Computed values

compound  symmetry  system  functional  remark  result
LuCu2(001) surface  Imma, no. 74  outermost layer 2 Cu, subsurface Lu  r²SCAN  -  tensile surface stress averaged over directions 0.9 N/m
Ca3AsCl3  Pm-3m  As on Cl's site  r²SCAN+rVV10 with HSE06 band edges  -  transition level above valence band (+1/0) 0.40 eV; transition level below conduction band (+1/0) 2.33 eV; transition level above valence band (0/-1) 0.81 eV; transition level below conduction band (0/-1) 1.91 eV; transition level above valence band (-1/-2) 1.96 eV; transition level below conduction band (-1/-2) 0.77 eV
chalcopyrite CuAlSe2  -  neutral selenium-site vacancy, Se-rich  r²SCAN  -  defect formation energy 3.5 eV
Ga2O3  -  migration of the magnesium interstitial, β-phase, doubly positive  HSE  this method missed its lab check  migration barrier (along [0 1 0]) 0.65 eV
rutile SnO2  P42/mnm  N on O's site next to Ta on Sn's site  HSE  N_O–Ta_Sn(+6) may not be converged; the host may rearrange around N_O–Ta_Sn(+6); shallow levels aren't counted  highest stable charge 6 e
Sr4Mn3Ge3O15  P6_3/m, no. 176  -  r²SCAN  -  energy of formation -2.5 eV/atom
α-quartz SiO2  -  substitutional carbon impurity at the oxygen site  PBE0  -  metastable transition level above valence band (+2/+1) 2.62 eV; metastable transition level above valence band (+1/0) 2.08 eV
CrTiWO6  P42nm  (110) surface, ending in O (out of 3 O) over 2 O (out of 3 O) and Cr2Ti2W2O6, from the bulk band edges  HSE  -  electron affinity 5.1 eV